crystal	functional	remark	harmonic free energy of adsorption at 10 Pa (200 °C) [eV]	harmonic free energy of adsorption at 10 Pa (300 °C) [eV]	harmonic free energy of adsorption at 10 Pa (400 °C) [eV]
TiBr4* on TiSi2(131) (C54 phase, Si/Ti termination, cell with a < b < c)	RPBE//rev-vdW-DF2	the same calculation in rev-vdW-DF2 missed its lab check on binding energies; some starts fell apart, so it may be short-lived	-0.34	-0.07	0.20
W(CH3)6 adsorbed on W(110)	r²SCAN+rVV10//rev-vdW-DF2	the same calculation in rev-vdW-DF2 missed its lab check on binding energies	0.15	0.40	0.65
AlClI2(ads) on Al-terminated CuAl2(001), θ phase	optB88-vdW//rev-vdW-DF2	the same calculation in rev-vdW-DF2 missed its lab check on binding energies	-0.87	-0.61	-0.35
PH3 adsorbate on the Co/Si-terminated CoSi2(110) facet	rev-vdW-DF2	this method missed its lab check on binding energies	-0.19	0.04	0.27
SiH(CH3)3 adsorbed on Ru(0001)	optB88-vdW//rev-vdW-DF2	the same calculation in rev-vdW-DF2 missed its lab check on binding energies	0.59	0.81	1.03
AlCl adsorbed on Al/Ir-terminated IrAl(110)	rev-vdW-DF2	this method missed its lab check on binding energies	-2.12	-1.89	-1.65
PtF5 adsorbate on Pt(111)	RPBE//rev-vdW-DF2	the same calculation in rev-vdW-DF2 missed its lab check on binding energies	-0.82	-0.54	-0.26
TiI3 on Al-terminated Al3Ti(110)	r²SCAN+rVV10//rev-vdW-DF2	the same calculation in rev-vdW-DF2 missed its lab check on binding energies	-1.61	-1.32	-1.05
N2H4 adsorbate on Mo(110)	rev-vdW-DF2	this method missed its lab check on binding energies	-0.44	-0.19	0.07
CH3NCH2 on Si-terminated NbSi2(10-12)	RPBE//rev-vdW-DF2	the same calculation in rev-vdW-DF2 missed its lab check on binding energies	0.54	0.82	1.10
CH3Cl adsorbate on Cu(111)	rev-vdW-DF2	this method missed its lab check on binding energies	0.72	0.92	1.12
MoOBr adsorbed on Si-terminated hexagonal MoSi2(10-11)	r²SCAN+rVV10//rev-vdW-DF2	the same calculation in rev-vdW-DF2 missed its lab check on binding energies	-3.89	-3.58	-3.28
CH2CHCCH adsorbate on Rh(211)	RPBE//rev-vdW-DF2	the same calculation in rev-vdW-DF2 missed its lab check on binding energies	-1.00	-0.69	-0.39
SiHCl3 adsorbate on the Co/Si-terminated CoSi(100) facet	r²SCAN+rVV10//rev-vdW-DF2	the same calculation in rev-vdW-DF2 missed its lab check on binding energies; a pose with a barely broken bond is lower; some starts fell apart, so it may be short-lived; the slab's lower magnetic state isn't used	0.00	0.25	0.50
AlH2(CH2CHCH2) adsorbate on the Al/Co-terminated CoAl(110) facet	optB88-vdW//rev-vdW-DF2	the same calculation in rev-vdW-DF2 missed its lab check on binding energies; some starts fell apart, so it may be short-lived	-2.19	-1.94	-1.70
CH3CH2CH3 adsorbate on a Ni/Si-terminated NiSi(010) slab (bulk axes b < a < c)	optB88-vdW//rev-vdW-DF2	the same calculation in rev-vdW-DF2 missed its lab check on binding energies	0.68	0.89	1.10